{"compound": "indium gallium zinc oxide (InGaZnO₄)", "space_group": "P2/m", "system": "interstitial N atom, Ga and Zn ordered in rows, charge +1, spin 1, about Cs symmetry, nucleus: O with 2 Ga at 1.87 to 2.06 Å and 2 Zn at 1.98 to 1.99 Å, 3.57 Å from the atom with the most spin", "method": "DD-PBE0 on HSE06 geometries", "remark": "this charge is never the stable one", "¹⁷O Fermi contact term [MHz]": -3.26, "b(¹⁷O) in A∥ = a + 2b [MHz]": -1.26, "oxygen-17 quadrupole coupling constant (QCC) [MHz]": -2.56, "N↑ − N↓ in the atom's Voronoi cell [electrons]": 0.015}
{"compound": "monoclinic hafnium dioxide", "system": "interstitial Ta atom, total magnetic moment 1 μB for q = -2 and 0 μB for q = -3", "method": "HSE06 + one-dimensional multiphonon theory", "remark": "one charge is never the lowest (negative U); the carrier changes its orbital on the way; such values missed their lab check badly, and real capture can be far faster", "direct multiphonon electron capture cross-section at 300 K, charge state -2 [cm²]": 1.9e-22, "direct multiphonon electron capture cross-section at 450 K, charge state -2 [cm²]": 3.2e-21, "nonradiative electron capture coefficient at 300 K, direct multiphonon emission, for a center initially in charge state -2 [cm³/s]": 1.8e-15, "activation energy of the electron capture cross-section near 300 K, charge state -2 [eV]": 0.21}
{"compound": "aqueous conversion of [Ni(C3H5O3)(H2O)4]⁺ (octahedral, triplet, ligand bound by 1 alcohol OH and 1 carboxyl O, protonated at coordinated alcohol O) to [Ni(C3H5O3)(H2O)5]⁺ (octahedral, triplet, ligand bound by 1 carboxyl O, protonated at alcohol O)", "system": "balanced by liquid water; ligand, in any protonation state: L-lactate", "method": "r2SCAN-D4/SMD//B3LYP-D4 with no outer waters", "remark": "not checked against measurements", "standard Gibbs free energy change at 25 °C [kJ/mol]": 4.0}
{"compound": "2×1 reconstruction of Si(100) saturated with one H per dimer atom, compared against amorphous SiO₂ carrying 4.1 OH per nm²", "system": "initial uptake of PCl3 with no inhibitor, under 10 Pa of precursor", "method": "transition-state theory on r2SCAN+rVV10 (no better than guessing on published processes)", "remark": "this method missed its lab check on sticking probabilities; first steps on ideal surfaces, not a film's selectivity; one patch of a glass that a learned potential made; the limits are for a further step that takes 1 s or no time; the slab has a lower form; this approach missed its lab check on selectivity", "lower limit of the log10 uptake rate ratio (H-terminated Si/SiO₂) at 400 °C": -3.3, "lower limit of the log10 uptake rate ratio (H-terminated Si/SiO₂) at 500 °C": -3.0, "lower limit of the log10 uptake rate ratio (H-terminated Si/SiO₂) at 600 °C": -3.6, "high end of the range of log10(rate of uptake on Si with H termination / rate on SiO₂) at 400 °C": -0.7, "high end of the range of log10(rate of uptake on Si with H termination / rate on SiO₂) at 500 °C": -0.6, "high end of the range of log10(rate of uptake on Si with H termination / rate on SiO₂) at 600 °C": -0.5}